At the r2SCAN level, Te4 Ti3 (space group C2/m, monoclinic) shows a formation energy per atom of -0.84 eV atom⁻¹.

According to PET-OMAD-S (machine-learned potential), Hg3 Se1 Te2 (space group C2, monoclinic) has a formation energy per atom of -0.13 eV atom⁻¹.

According to HSE06, Ge13 Pb1 Si2 (space group P3m1, trigonal) (remark: doubtful: it includes the strain energy of another functional's geometry) has a formation energy per atom of 0.08 eV atom⁻¹.

At the HSE06 level, Co1 Pt2 Sc1 (space group P4/mmm, tetragonal) (remark: doubtful: it includes the strain energy of another functional's geometry) shows a formation energy per atom of -1.04 eV atom⁻¹.

At the r2SCAN level, Al3 Co1 Cu3 (space group R3m, rhombohedral) shows a formation energy per atom of -0.12 eV atom⁻¹.

According to revTPSS, Hf1 Nb1 Pb2 Se6 (space group P4/mmm, tetragonal) has a formation energy per atom of -0.55 eV atom⁻¹.

According to OFR2, Ba6 Mo3 O14 (space group P3, trigonal) (remark: doubtful: it includes the strain energy of another functional's geometry) has a formation energy per atom of -2.58 eV atom⁻¹.

At the rev-vdW-DF2 level, As2 Mn1 Se2 (space group P-3m1, trigonal) shows a formation energy per atom of -0.08 eV atom⁻¹.

According to r2SCAN, Cs1 In1 Se2 Zn1 (space group Cmme, orthorhombic) has a formation energy per atom of -0.80 eV atom⁻¹.

At the PBEsol level, In3 Mg2 Mn1 S8 (space group R-3m, rhombohedral) shows a formation energy per atom of -0.82 eV atom⁻¹.

According to optB88-vdW, Ag1 In4 Ni2 (space group R-3m, rhombohedral) (remark: doubtful: it includes the strain energy of another functional's geometry) has a formation energy per atom of -0.05 eV atom⁻¹.

At the MACE-MPA-0 (machine-learned potential) level, Al1 C2 Sn1 Zr6 (space group Fm-3m, cubic) shows a formation energy per atom of -0.58 eV atom⁻¹.

According to PBEsol, In1 Nb2 Rh2 (space group I4/mmm, tetragonal) has a formation energy per atom of -0.35 eV atom⁻¹.

According to LAK, Cr2Ni2C (space group R-3m) (remark: doubtful: it includes the strain energy of another functional's geometry) has a formation energy per atom of 0.43 eV atom⁻¹.

According to MACE-MPA-0 (machine-learned potential), Bi1 In2 Se1 (space group R-3m, rhombohedral) has a formation energy per atom of -0.18 eV atom⁻¹.

At the rev-vdW-DF2 level, H2 Mg2 O3 (space group P-3m1, trigonal) shows a formation energy per atom of -2.16 eV atom⁻¹.

At the rVV10 level, Pt3 S3 Se5 Ti1 (space group P3m1, trigonal) shows a formation energy per atom of -0.56 eV atom⁻¹.

At the HSE06+D3(BJ) level, H16 O4 P2 Sn6 (space group P-1, triclinic) (remark: doubtful: it includes the strain energy of another functional's geometry) shows a formation energy per atom of -0.19 eV atom⁻¹.

At the r2SCAN level, K4NiPdS4 (space group C2/m) shows a formation energy per atom of -1.06 eV atom⁻¹.

At the LDA level, Co1 Mg2 Sn1 (space group P6_3/mmc, hexagonal) (remark: doubtful: it includes the strain energy of another functional's geometry) shows a formation energy per atom of -0.14 eV atom⁻¹.

At the HSE06 level, ZrTi3Pt4In2Sb2 (space group C2) shows a formation energy per atom of -0.99 eV atom⁻¹.

At the MACE-MPA-0 (machine-learned potential) level, Ni1 W7 (space group I4/mmm, tetragonal) shows a formation energy per atom of 0.13 eV atom⁻¹.

At the PBEsol level, Na2AgAuTe2 (space group Ama2) shows a formation energy per atom of -0.48 eV atom⁻¹.

According to MACE-MPA-0 (machine-learned potential), In4 Lu1 Ni2 Y1 (space group Amm2, orthorhombic) has a formation energy per atom of -0.42 eV atom⁻¹.